BaSn3O4 (P-62c), positive charge carriers (holes) by r2SCAN + SOC → Seebeck coefficient at 300 K (doping 1e+18 per cm³) 567 μV/K, Seebeck coefficient at 300 K (doping 1e+19 per cm³) 369 μV/K, Seebeck coefficient at 300 K (doping 1e+20 per cm³) 180 μV/K, Seebeck coefficient at 300 K (doping 1e+21 per cm³) 48 μV/K
Ba3Sr4O7 (Immm) by DFT-r2SCAN → mean on site force constant (Ba) 108 N/m, mean on site force constant (Sr) 99 N/m, mean on site force constant (O) 72 N/m
alpha-quartz-type boron arsenate by DFT-r2SCAN → highest phonon frequency 1130 cm-1, highest longitudinal phonon frequency at gamma 1130 cm-1, mean phonon frequency 550 cm-1, Debye temperature of the mean phonon frequency 1055 K, widest phonon gap 169 cm-1, zero point energy 102.3 meV/atom
PtCr2O8 (C2/m), n-type conduction by HSE06 + SOC → highest power factor over relaxation time (300 K) 12 ×10¹⁰ W/(m K² s), highest power factor over relaxation time (600 K) 29 ×10¹⁰ W/(m K² s), highest power factor over relaxation time (900 K) 37 ×10¹⁰ W/(m K² s)
In2S3 (Cmc21) by r2SCAN+rVV10 and r2SCAN (remark: signs depend on the cell's orientation) → piezoelectric stress coefficient (e15) -0.33 C/m², piezoelectric stress coefficient (e24) -0.08 C/m², piezoelectric stress coefficient (e31) -0.27 C/m², piezoelectric stress coefficient (e32) -0.09 C/m², piezoelectric stress coefficient (e33) 0.25 C/m²
Gd6MoO12 (R-3) by DFT-r2SCAN → percent change of axes for 1 percent of volume (a) 0.33, percent change of axes for 1 percent of volume (c) 0.35
MgCdPu2O8 (Cmmm) by DFT-r2SCAN → rms displacement at 298 K (Mg, a) 0.087 Å, rms displacement at 298 K (Mg, b) 0.080 Å, rms displacement at 298 K (Mg, c) 0.082 Å, rms displacement at 298 K (Cd, a) 0.096 Å, rms displacement at 298 K (Cd, b) 0.070 Å, rms displacement at 298 K (Cd, c) 0.076 Å
MgCdSn2As4 (I-4), at 600 K by r2SCAN+rVV10 → lattice thermal conductivity within one 100 nm grain (a) 1.8 W/(m K), lattice thermal conductivity within one 100 nm grain (b) 1.8 W/(m K), lattice thermal conductivity within one 100 nm grain (c) 1.6 W/(m K)